cubic lanthanum oxide was studied in r2SCAN+D3, where its lattice parameter along the a axis equals 11.347 angstrom. In the lab, La2O3 (Ia-3) shows a = 11.38 Å (bixbyite type).